Within r2SCAN with HSE06 band edges, Be on InGaAs2(110) (remark: this method failed a lab check: a barrier's change between two contacts on one III–V crystal; this method failed a lab check: a barrier's change between two nitrides or other such compounds on Si or Ge) is found to have a barrier height ΦBn of -0.39 eV and a barrier height ΦBp of 0.91 eV.

Within r2SCAN+rVV10 with HSE06 band edges, ZrO2 (001) [P42/nmc] contacted by MgAg (100) [Pm-3m] (remark: this method failed a lab check: a barrier's change between two metals on one substrate) is found to have a barrier height ΦBn of 0.63 eV and a barrier height ΦBp of 5.07 eV.

Within r2SCAN+rVV10 with HSE06 band edges, the Y (0001)/YOF (0001) interface is found to have a barrier height ΦBn of 1.42 eV.

amorphous Sr0.9Si0.1O1.1 on GaN was studied in r2SCAN with hybrid band edges (remark: a learned potential made the glass; this method failed a lab check: barrier for electrons), where its electron barrier from GaN into Sr0.9Si0.1O1.1 equals 1.537 eV.

amorphous La1O1.29N0.14 on InP was studied in r2SCAN with hybrid band edges (remark: a learned potential made the glass; this method failed its lab check), where its electron barrier from InP into La1O1.29N0.14 equals 2.099 eV and its hole barrier from InP into La1O1.29N0.14 equals 0.49 eV.

a-Zr0.9Be0.1O1.9 deposited on GaN was studied in r2SCAN with hybrid band edges (remark: a learned potential made the glass; this method failed a lab check: barrier for electrons), where its electron barrier from GaN into Zr0.9Be0.1O1.9 equals 1.45 eV.

Within r2SCAN with HSE06 band edges, a film of FeB4 on Si (110) (remark: this method failed its lab check) is found to have a barrier height ΦBn of 0.50 eV and a barrier height ΦBp of 0.62 eV.

Within r2SCAN+rVV10 with HSE06 band edges, the Ni (111)/Si2N2O (010) interface is found to have a barrier height ΦBn of 4.06 eV.

Within r2SCAN with HSE06 band edges, RuZn3 on AlN(000-1) (remark: this method failed its lab check) is found to have a barrier height ΦBn of 3.35 eV and a barrier height ΦBp of 2.26 eV.

Within r2SCAN+rVV10 with HSE06 band edges, Si2N2O (110) [Cmc21] contacted by ZrW2 (111) [Fd-3m] (remark: this method failed a lab check: a barrier's change between two metals on one substrate) is found to have a barrier height ΦBn of 3.30 eV and a barrier height ΦBp of 3.35 eV.

Within r2SCAN+rVV10 with HSE06 band edges, P21/c MoO2(10-1) on I-42d AgAlTe2(101) (remark: this method failed a lab check: a barrier's change between two metals on one substrate) is found to have a barrier height ΦBn of 1.63 eV and a barrier height ΦBp of 0.33 eV.

Within r2SCAN with HSE06 band edges, Nb2AlC on GaN(10-10) (remark: this method failed its lab check) is found to have a barrier height ΦBn of 0.73 eV and a barrier height ΦBp of 2.42 eV.

AlGaN2 (100) [Pmc21] [wurtzite (11-20)] contacted by ZrSi2 (010) [Cmcm] was studied in r2SCAN+rVV10 with HSE06 band edges (remark: this method failed a lab check: a barrier's change between two metals on one substrate), where its barrier height ΦBn equals 1.42 eV and its barrier height ΦBp equals 2.97 eV.

YOF (0001) [R-3m] contacted by NbAs (101) [I41md] was studied in r2SCAN+rVV10 with HSE06 band edges (remark: this method failed a lab check: a barrier's change between two metals on one substrate), where its barrier height ΦBn equals 2.26 eV and its barrier height ΦBp equals 4.40 eV.

a film of HfRu on β-Ga2O3 (001) was studied in r2SCAN with HSE06 band edges (remark: this method failed its lab check), where its barrier height ΦBn equals -0.05 eV and its barrier height ΦBp equals 4.24 eV.

Within r2SCAN with HSE06 band edges, a film of Ni2B on Si (110) (remark: this method failed its lab check) is found to have a barrier height ΦBn of 0.57 eV and a barrier height ΦBp of 0.55 eV.